Simulation summary

* AgCu (space group Cmmm): DFT (PBEsol) formation energy 0.07 eV atom⁻¹
* Cs2TlSb (space group Imm2): PET-OMAD-S+D3(BJ) (machine-learned potential) (remark: doubtful: it relaxed to a cell whose proportions differ from the given one's by over 8%) formation energy -0.38 eV atom⁻¹
* B5N3As2 (space group No. 8): revTPSS (remark: doubtful: it includes the strain energy of another functional's geometry) formation energy -0.15 eV atom⁻¹
* InGaB2As4 (space group No. 1): r2SCAN+rVV10 (remark: doubtful: it includes the strain energy of another functional's geometry) formation energy -0.05 eV atom⁻¹
* Ga4Bi3Sb (space group No. 215): DFT-LDA formation energy 0.01 eV atom⁻¹
* Bi2Pd (space group Fm-3m): DFT-LDA (remark: doubtful: it includes the strain energy of another functional's geometry) formation energy -0.25 eV atom⁻¹
* ScBiSb2S3Te3 (space group No. 6): r2SCAN+D3(BJ) formation energy -0.63 eV atom⁻¹
* Hf5S7Se3 (space group No. 8): PET-OMat-S (machine-learned potential) (remark: doubtful: it includes the strain energy of another functional's geometry) formation energy -1.51 eV atom⁻¹